{"compound": "GaAs", "system": "(110) film, about 10 Å thick, with Sb for the outermost As", "method": "DFT-LDA", "EA [eV]": 4.42}
{"compound": "chalcopyrite CdGeAs2", "space_group": "I-42d", "system": "(110) surface, 4.3 Å film", "method": "DFT (PBE)", "EA [eV]": 4.36}
{"compound": "MoS₈W₃", "space_group": "R3m", "system": "sheet, 2 monolayers", "method": "DFT (PBEsol)", "remark": "doubtful", "EA [eV]": 4.05}
{"compound": "HInO₂(100) surface", "space_group": "Pmn2₁", "system": "16.7 Å thick", "method": "HSE06@PBE", "EA [eV]": 4.67}
{"compound": "Be₄CdS₃Se₂(112̄0) surface", "space_group": "R3m", "system": "5.4 Å thick", "method": "hybrid DFT (HSE06)", "EA [eV]": 3.37}
{"compound": "B3 BeS(110) surface", "system": "10.3 Å thick", "method": "DFT (PBE)", "EA [eV]": 3.57}
{"compound": "HfO₄Zr(010) surface", "space_group": "P2₁/m", "system": "3.6 Å thick", "method": "HSE06@PBE", "EA [eV]": 1.84}
{"compound": "O₄WZn", "space_group": "C2/c", "system": "sheet, layer count 1", "method": "r²SCAN0", "EA [eV]": 3.38}
{"compound": "anatase HfO₂(100) surface", "system": "8.0 Å thick", "method": "DFT (PBE)", "EA [eV]": 2.49, "observed": "HfO2 (phase not stated): electron affinity 2.7 eV"}
{"compound": "B₂NP(112̄0) surface", "space_group": "R3m", "system": "5.8 Å thick", "method": "DFT (PBE)", "EA [eV]": 4.20}
{"compound": "AlNO₄(100) surface", "space_group": "P2₁", "system": "7.8 Å thick", "method": "DFT-LDA", "EA [eV]": 6.15}
{"compound": "As₂BaGa₂(010) surface", "space_group": "P2₁/c", "system": "20.2 Å thick", "method": "DFT (PBE)", "EA [eV]": 3.55}
{"compound": "Mo₂SSe₃", "space_group": "Cm", "system": "sheet, layer count 1", "method": "optB88-vdW", "remark": "doubtful", "EA [eV]": 3.95}
{"compound": "AgP₂(001) surface", "space_group": "P2₁/c", "system": "10.7 Å thick", "method": "DFT (PBEsol)", "EA [eV]": 5.09}
{"compound": "MgO₂Zn", "system": "(11-20) film, approximately 8 Å thick, {110} in cubic notation", "method": "DFT (PBEsol)", "EA [eV]": 3.78}
{"compound": "Hg₂Te₃Zn(010) surface", "space_group": "Imm2", "system": "20.0 Å thick", "method": "hybrid DFT (HSE06)", "EA [eV]": 4.29}